DFT results

formula, symmetry, system, functional, result, measured
CsW3O9, "P6/mmm, #191", "neutral O vacancy (V_O) (4-fold site), 26-atom cell, from the pure elements", PBEsol, energy of formation 5.3 eV, -
K2SnO3, "Pnma, #62", -, PBEsol, heat of formation -1.7 eV/atom, -
kyanite (Al2SiO5), -, "neutral Si vacancy (V_Si) (site 1 of 2), 32-atom cell", PBEsol, calculated maximum bandgap in the neighbourhood of the Fermi energy 4.396 eV; calculated HOMO-LUMO gap 0.120 eV, "undoped Al2SiO5 (kyanite, P-1): band gap = 9.4 eV (300 K, normal-incidence specular reflectance)"
NaBiSe2, "R3m, #160", "(11-20) slab, 9.8 Å film", r2SCAN+D3(BJ), EA 3.7 eV, -